According to r²SCAN+rVV10, C18H12F4MnN2O6 (P-1) has a site moments (Mn) of 4.23 μB. At the DFT (r2SCAN) level, La2Y3Ni2 (C2/m) shows a site moments (La) of 0.08 μB and a site moments (Ni) of 0.04 μB. At the DFT (r2SCAN) level, Sr4SnBi (P4/mmm) shows a site moments (Sr) of 0.04 μB. At the r²SCAN+U+rVV10 level, Ti3TeCl7 (P3m1) shows a site moments (Ti) of 0.85 μB and a site moments (Te) of -0.07 μB.